rMS-RPBEl predicts that iodine on the sulfur site (I_{S}) in triclinic Ag2Ba2S2Se (space group No. 2) (1-in-10 replacement) has a computed largest energy gap near the Fermi level of 1.091 eV and a computed energy of the lowest unoccupied state relative to the highest occupied state of 0.000 eV.
DFT (r2SCAN) gives Zn substituting for Cu in CuInHfSe4 (space group Imma) (1 in 4) a computed largest energy gap near the Fermi level of 0.302 eV and a computed energy of the lowest unoccupied state relative to the highest occupied state of 0.000 eV.
HISS gives a neutral indium-site vacancy (V_{In}) (site 1 of 3) in monoclinic ordered In0.375Ga0.625N (space group No. 6) (32-site supercell) a computed largest energy gap near the Fermi level of 1.134 eV, a computed energy of the lowest unoccupied state relative to the highest occupied state of 1.134 eV, a net spin magnetic moment per cell of 3 Bohr magnetons and a maximum atom-resolved spin moment of 0.734 Bohr magnetons.
r2SCAN+SOC gives yttrium on the zirconium site (Y_{Zr}) in monoclinic ordered PbZr0.5Ti0.5O3 (space group No. 8) (1-in-4 replacement) a computed largest energy gap near the Fermi level of 3.012 eV and a computed energy of the lowest unoccupied state relative to the highest occupied state of 0.000 eV.
hybrid DFT (HSE06) predicts that a neutral indium-site vacancy (V_{In}) in monoclinic ordered In0.25Al0.75P (space group No. 8) (48-site supercell) (remark: doubtful: the moment doesn't fit the electron count, so bands are partly filled on this k-mesh) has a computed largest energy gap near the Fermi level of 1.387 eV, a computed energy of the lowest unoccupied state relative to the highest occupied state of 0.000 eV, a net spin magnetic moment per cell of 2 Bohr magnetons and a maximum atom-resolved spin moment of 0.442 Bohr magnetons.
hybrid DFT (HSE06) gives tetragonal ordered Rb0.5K0.5MgH3 (space group No. 123) a computed largest energy gap near the Fermi level of 3.364 eV and a computed energy of the lowest unoccupied state relative to the highest occupied state of 3.364 eV.
HSE03 gives a neutral sulfur-site vacancy (V_{S}) (site 3 of 6) in trigonal ordered Cd0.125Zn0.875S0.75Te0.25 (space group No. 156) (48-site supercell) a computed largest energy gap near the Fermi level of 1.118 eV and a computed energy of the lowest unoccupied state relative to the highest occupied state of 1.118 eV.
DFT-LDA gives Bi substituting for S (site 2 of 6) in Mg3Cd4S6Se (space group Cm) (1 in 12) (remark: doubtful) a computed largest energy gap near the Fermi level of 0.421 eV.
hybrid DFT (HSE06) predicts that gallium on the boron site (Ga_{B}) in cubic Ca4LiB3N6 (space group No. 229) (1-in-6 replacement) has a computed largest energy gap near the Fermi level of 2.896 eV and a computed energy of the lowest unoccupied state relative to the highest occupied state of 2.896 eV.
DFT (PBEsol) predicts that Hg substituting for Ag in Cs3KAg2Sb2 (space group Pm) (1 in 8) (remark: doubtful) has a computed largest energy gap near the Fermi level of 0.732 eV.
PBE0-1/3 predicts that Ca3Fe3Si2SbO14 (space group P321) (remark: not the ground state) has a computed largest energy gap near the Fermi level of 5.660 eV, a computed energy of the lowest unoccupied state relative to the highest occupied state of 5.660 eV and a maximum atom-resolved spin moment of 4.103 Bohr magnetons.
AK13 gives fluorine on the oxygen site (F_{O}) (1-fold site) in tetragonal MoVO5 (space group No. 85) (doped with 10% fluorine) (remark: doubtful) a computed largest energy gap near the Fermi level of 1.359 eV. In the lab, undoped MoVO5 (P4/n) shows an optical gap of 0.9 eV (direct allowed plot, lower of two edges, photoacoustic spectroscopy).